WPO5 [C2/c, no. 15], As_O center (site 2 of 3), 1 out of 20
functional: r²SCAN
density of states within about 0.4 eV of the Fermi level: 0.360 states/eV per atom

Nb3Te [Pm-3n, no. 223]
functional: PBEsol
density of states within about 0.4 eV of the Fermi level: 0.529 states/eV per atom

MgNiAu6 [P4/mmm, no. 123]
functional: LDA
density of states within about 0.4 eV of the Fermi level: 0.501 states/eV per atom

CaLaAuCu [F-43m, no. 216], neutral La_Au center, 32-atom simulation cell
functional: r²SCAN
density of states within about 0.4 eV of the Fermi level: 0.711 states/eV per atom

1T-NbS2 [P-3m1], Ta substituting for Nb, 1 in 9
functional: PBEsol
density of states within about 0.4 eV of the Fermi level: 0.499 states/eV per atom

TaW3S4Se4 [Pmm2, no. 25], neutral Va_Se center (next to 3 W), 24-atom simulation cell
functional: MS0
density of states within about 0.4 eV of the Fermi level: 0.334 states/eV per atom

ordered Nb2W2.5Mo0.5 [P4/mmm, no. 123], Ta_Nb center (site 1 of 2), Ta doping level: 25%
functional: r²SCAN
density of states within about 0.4 eV of the Fermi level: 0.562 states/eV per atom

MoAl12 [Im-3, no. 204], Nb_Mo center, 1 out of 4
functional: PBEsol
remark: doubtful
density of states within about 0.4 eV of the Fermi level: 0.368 states/eV per atom